MACE-MPA-0 (machine-learned potential) predicts that Ti2MoN3 (P4/mmm) has a mean atomic volume of 11.8 Å^3/atom.
r2SCAN+D4 gives BiCaSrKO5 (Imm2) a mean atomic volume of 16.1 Å^3/atom.
PET-OMat-S+D3(BJ) (machine-learned potential) predicts that SnRb2Br2Cl4 (I4/mmm) has a mean atomic volume of 30.8 Å^3/atom.
DFT (r2SCAN) gives CdAg2SiSeTe3 (Cm) a mean atomic volume of 30.0 Å^3/atom.